With PBEsol on HSE06 geometries, we obtain for Ru on Zn's site in wurtzite ZnO (space group P63mc) (charge +1, spin 5/2, about C3v symmetry, nucleus: Zn with 4 O at 1.95 to 2.02 Å, 3.29 Å from the atom with the most spin, mean of 3 alike) a ⁶⁷Zn quadrupolar coupling constant CQ of 11.4 MHz and a net spin within the atom's Voronoi cell of 0.013 electrons.